First-principles data

BEEF-vdW on rescaled rev-vdW-DF2 geometries run on subsurface interstitial F under the Cu(100) surface, 1.7 F atoms/nm², most stable site 2.15 to 4.3 Å deep (remark: the same calculation in rev-vdW-DF2 missed its lab check on pure metals) finished: F absorption energy relative to gas-phase HF − ½ H₂ (negative = exothermic) = 2.49 eV